Simulation summary

CaTiPt2Sn (I-4m2) | HSE06 hybrid DFT (remark: without LO-TO splitting) | maximum zone-center phonon frequency (no LO-TO splitting) 240 cm⁻¹
MgNi2Ga (P4/mmm), lattice parameters set to MgPt2Ga values | r2SCAN meta-GGA (remark: without LO-TO splitting) | maximum zone-center phonon frequency (no LO-TO splitting) 272 cm⁻¹